First-principles data

| compound | symmetry | case | theory | remark | result |
|---|---|---|---|---|---|
| FeNi2 | Cmcm, #63 | - | HSE06 hybrid DFT | doubtful: it includes the strain energy of another functional's geometry | formation energy from the elements -0.2 eV per atom |
| YGa6Al | P4/mmm | neutral Ga vacancy (site 1 of 2), 64-atom cell, from the pure elements | HSE06 hybrid DFT | doubtful: it includes the strain energy of another functional's geometry | formation energy E_f 0.7 eV |
| Ruddlesden–Popper Sr3Ru2O7 | Ccce, #68 | Bi-on-Ru substitution, 1 out of 8 | HSE12s | doubtful: the k-mesh, or the interpolation on it, may be too coarse | M_tot per cell 14 μ_B |
| SnGe13 | R3m, #160 | neutral interstitial H atom, periodic cell with 42 atoms | DFT (PBEsol) | doubtful: it relaxed to a cell whose proportions differ from the given one's by over 8% | computed electronic gap between occupied and empty levels 0.000 eV |
| Sr2Ir2CuSi3(010) slab | Amm2, #38 | film thickness 8.4 Å | DFT-LDA | - | work function Φ 3.2 eV |
| ScAl2(11-20) slab | P6/mmm, #191 | film thickness 11.1 Å | WC | doubtful: it includes the strain energy of another functional's geometry | specific surface energy 1.4 J/m² |
| SrHf3As4 | P63/mmc, #194 | neutral As vacancy (next to 6 Hf), periodic cell with 48 atoms | BEEF-vdW | - | density of states within about 0.4 eV of the Fermi energy 0.343 states/eV per atom |
| ZrNb2C2 | Immm, #71 | - | r2SCAN meta-GGA | - | mean atomic volume 14 Å3/atom |